Calculated properties

Calculations on Co substituting for Fe in Ta2VFe [P4/mmm] (1 in 8) with DFT-PBEsol yield a density of electronic states g(E) within roughly 0.4 eV on either side of the Fermi level of 0.818 states/eV per atom, a DOS spin polarization near E_F of 6.63 % and a maximum local spin moment of 0.566 μ_B.